At the PET-OMat-S (machine-learned potential) level, the neutral V_{Ga} defect in GaAlAsSb (space group P4̄m2, no. 115) (32-atom cell, chemical potentials of the pure elements) shows an energy of formation of 2.47 eV.